{"compound": "HPbOI", "system": "atomically thin sheet", "method": "HSEsol", "electron affinity (EA) [eV]": 2.87}
{"compound": "MgScPd4Ga2 intermetallic", "space_group": "R-3m", "system": "neutral Sc-on-Pd antisite (next to 4 Ga, 3 Mg and 1 Sc), periodic cell with 32 atoms", "method": "r²SCAN", "mean radial shift ⟨Δr⟩ of the defect's first neighbours (negative if inward) [Å]": 0.137, "displacement d_max of the most displaced host atom [Å]": 0.222}
{"compound": "ZrAg5 intermetallic", "space_group": "P4/mmm", "system": "(110) slab, 8.3 Å thick film", "method": "HISS", "electronic density of states near the Fermi level (within about 0.2 eV) [states/eV per atom]": 0.481}
{"compound": "Ba2VO4", "space_group": "I4/mmm", "method": "SevenNet-l3i5 (machine-learned potential)", "V/N [Å³/atom]": 15.9}
{"compound": "stannite Cu2HgSnSe4", "space_group": "I-42m", "system": "Pd-for-Cu substitution, substitution level 1/8", "method": "HSE06", "remark": "doubtful: it includes the strain energy of another functional's geometry", "substitutional energy [eV]": 1.06}
{"compound": "chalcopyrite CdSnP2", "space_group": "I-42d", "system": "Te substituting for Sn, 1 in 8", "method": "B1WC", "calculated widest band gap in the vicinity of the Fermi level [eV]": 0.582, "calculated electronic gap between occupied and empty levels [eV]": 0.582, "measured": "undoped CdSnP2 (chalcopyrite, I-42d): band gap = 1.17 eV (298 K, direct)"}
{"compound": "TiPtSi2", "space_group": "Pmn21", "system": "(100) surface, 6.0 Å film", "method": "HSE06", "electronic density of states near the Fermi level (within about 0.2 eV) [states/eV per atom]": 0.420}
{"compound": "Zn7S6Te", "space_group": "P1", "system": "Cl substituting for S (site 5 of 6), 1 in 12", "method": "HSE06", "calculated widest band gap in the vicinity of the Fermi level [eV]": 1.703, "calculated electronic gap between occupied and empty levels [eV]": 0.000}
{"compound": "indium aluminum oxide (In3AlO6)", "space_group": "P-6m2", "system": "(11-20) slab, 6.8 Å thick film", "method": "PBEsol", "γ_surf [J/m^2]": 1.04}
{"compound": "magnesium zinc telluride (MgZn2Te3)", "space_group": "I-4m2", "method": "HSE06", "V/N [Å³/atom]": 30.6}
{"compound": "BaTiV2O8", "space_group": "P-3m1", "method": "r2SCAN+D3(BJ)", "ΔEf [eV/atom]": -2.97}
{"compound": "AlOCl", "system": "neutral Cl vacancy defect in a sheet, periodic cell with 24 atoms", "method": "r²SCAN", "out-of-plane distance between the outermost atoms [Å]": 5.513, "mean radial shift ⟨Δr⟩ of the defect's first neighbours (negative if inward) [Å]": -0.091, "displacement d_max of the most displaced host atom [Å]": 0.093}